formula  symmetry  method  average bond length from Pd to its 12 closest atoms [Å]
Co8Fe3Pd2  C2/m, #12  GGA-PBEsol  2.555